methylated amorphous SiO2 (a model of SiOCH), with 2.8 Si-CH3 and 1.4 OH per nm², carrying the product of O-H* + Ru(EtCp)(dmpd) → O-Ru(EtCp)* + Hdmpd, reaction Ru(EtCp)* + H2 → RuH* + EtCpH, surface cell area 1.45 nm² by r2SCAN+rVV10 (remark: not checked against measurements; from a constrained structure, not a true saddle; one patch of a glass that a learned potential made; the precursor's own reaction is doubtful; the slab may have a lower form) → activation energy from the adsorbed state 0.78 eV, energy of the transition state with respect to the separated reactants 0.26 eV
amorphous InGaZnO4, In atom (bonded to 6 O; 3.79 Å from the defect) at interstitial H (charge +1; as a hydroxyl; nearest metals In at 2.4 Å, In at 2.6 Å, Ga at 2.9 Å, In at 3.0 Å and Ga at 3.1 Å) by LAK on r2SCAN geometries (remark: such values missed their lab check, which had only other elements; a learned potential made the glass) → C_Q (e²qQ/h) of ¹¹⁵In -62 MHz
the reactant complex of the gas-phase abstraction SnCl2 + H → SnCl + HCl, doublet by PW6B95-D3(BJ)//ωB97X-D3(BJ) (remark: not checked against measurements) → ΔH_298 with respect to the isolated reactants -96.7 kJ/mol
the reaction CHOH* → COH* + H* on Ru(10-11) by harmonic transition-state theory on rev-vdW-DF2 (remark: this method missed its lab check on barriers) → log10(k_rev/s⁻¹) at 300 °C, per site at unit coverages 1.7